DFT results

compound, space group, case, theory, lattice strain perpendicular to the (0001) planes [%]
CrMoC2, R-3m, under biaxial strain of -2% in the (0001) plane, DFT (PBE), 2.076